DFT results

Pr2NpO6 (Pnnm) by r2SCAN -> mean electron effective mass 8.40 m_e
CdRh2S4 (Fd-3m) by r2SCAN -> mean electron effective mass 0.36 m_e